Simulation summary

Calculations on the reaction WF6 → WF5* + F* at a full inhibitor layer of (dimethylamino)trimethylsilane (bound by SiMe3(NMe2) + H* → SiC3H9* + C2H7N; 2.8 per nm²) on amorphous SiO2 surface with an OH density of 4.1 nm⁻² (A = 1.45 nm² per cell) with r2SCAN+rVV10 (remark: not checked against measurements; from a constrained structure, not a true saddle; includes a rearrangement of the surface; one patch of a glass that a learned potential made; the slab has a lower form) yield a transition-state energy (relative to the separated reactants) of 0.46 eV, an activation barrier (from the adsorbed state) of 0.80 eV and a shift of the transition-state energy by the inhibitor (inhibited less uninhibited surface, each at its best site) of 0.18 eV.